Simulation summary

r²SCAN run on SbO₂(001) slab [Pna2₁, No. 33] finished: surface energy γ = 0.53 J/m2
r²SCAN run on Na₂Zn₂O₃(110) slab [P4₁2₁2, No. 92] (remark: perhaps lowered by a distortion) finished: surface energy γ = 0.67 J/m2
r²SCAN run on Nb₂BN(010) slab [Cmcm, No. 63] finished: surface energy γ = 1.69 J/m2
r²SCAN run on GeS2 [P42/nmc], (001) surface finished: surface energy γ = 0.04 J/m2
r²SCAN+rVV10 run on CsAgMoS₄(100) slab [I-4, No. 82] finished: surface energy γ = 0.21 J/m2
r²SCAN run on Ni₅Zn(001) slab [Pmmn, No. 59] finished: surface energy γ = 2.00 J/m2
r²SCAN run on TaNb₇Mn₁₆Sn₈(110) slab [F-43m, No. 216] finished: surface energy γ = 1.41 J/m2
r²SCAN run on K₃NaCd₂Bi₂O(010) slab [Immm, No. 71] finished: surface energy γ = 0.30 J/m2
r²SCAN run on Co₃NiAlSi₃(121) slab [P1, No. 1], no spin finished: surface energy γ = 2.26 J/m2
r²SCAN run on MgHgZn₂S₄(110) slab [I-4, No. 82] finished: surface energy γ = 0.56 J/m2
r²SCAN run on AgCuGa2Se4 [I-4], (121) surface finished: surface energy γ = 0.49 J/m2
r²SCAN run on BC3N [R3m], (0001) surface, another cut finished: surface energy γ = 0.06 J/m2